Q: What does BEEF-vdW give for LaCu2Zn10 [P-1]?
A: The near-Fermi-level density of states (DOS, window half-width ≈ 0.4 eV) is 0.345 states/eV per atom.

Task: estimate the PBEsol result for a tellurium-on-selenium substitution in Y8SiSe3S4 [R-3m] (1 out of 6).
Answer: substitution energy 1.20 eV

Task: estimate the vdW-DF-C09 result for a phosphorus-on-tin substitution in antifluorite Ca2Sn (1 out of 8) (remark: doubtful: the moment doesn't fit the electron count, so bands are partly filled on this k-mesh).
Answer: net spin magnetic moment per cell 0.661 μ_B and max. atomic spin moment m_s 0.051 μ_B

Q: What does SevenNet-l3i5 (machine-learned potential) give for Co3Zn [R-3m]?
A: The bulk modulus is 171 GPa.

Q: What does r2SCAN give for the (100) surface plane of KCuFCl2 [I4/mcm] (film 7.0 angstroms in thickness)?
A: The near-Fermi-level density of states (DOS, window half-width ≈ 0.2 eV) is 0.207 states/eV per atom.

Q: What does r2SCAN give for a neutral Ru vacancy in ScRu2Ge2 [I4/mmm] (25-atom cell)?
A: The near-Fermi-level density of states (DOS, window half-width ≈ 0.4 eV) is 0.566 states/eV per atom.

Q: What does PBEsol give for a neutral calcium-site vacancy (next to 3 Ca, 1 In and 12 Rh) in Ca3Rh8In [Cm] (supercell size: 36 atoms, reference: pure elements)?
A: The E_form is 3.35 eV.

Task: estimate the r2SCAN result for an arsenic-on-oxygen substitution (site 1 of 4) in Zn2SiO4-V (1 out of 16).
Answer: substitution energy 7.68 eV

Task: estimate the r2SCAN result for BaSb2B2O7 [R32].
Answer: E_form -2.32 eV/atom

Task: estimate the PBEsol result for a neutral hafnium-site vacancy (site 2 of 2) in Hf2TiGeO8 [P2] (periodic cell with 36 atoms) (remark: doubtful: two programs disagree under PBEsol).
Answer: net spin magnetic moment per cell 2 μ_B

Q: What does r2SCAN give for the (100) surface plane of Zr2IrPtSi2 [Pmn2_1] (film 5.8 angstroms in thickness)?
A: The specific surface energy is 2.46 J/m^2.

Task: estimate the r2SCAN result for a neutral O vacancy in Ti6Sn2O [Fm-3m] (36-atom cell).
Answer: near-Fermi-level density of states (DOS, window half-width ≈ 0.4 eV) 1.060 states/eV per atom